Simulation summary

Compound & Space group & Case & Theory & Number of magnesium vacancies remaining & Number of oxygen vacancies remaining & Number of surviving interstitials, off-site atoms and antisites & Number of replacement atoms (excluding antisites) & Final PKA displacement [Å] \\
\hline
magnesium monoxide & Fm-3m & O primary knock-on atom (PKA), single 81 eV recoil along [0.63 1 -0.58] in a 184-atom cell at 0 K, 6-fold Mg coordination, launched 40° from the vector to a bonded neighbour, initial line of flight passing 0.9 Å from the Mg atom 3.5 Å ahead & r2SCAN molecular dynamics & 0.00 & 1 & 2 & 0.00 & 4.8 \\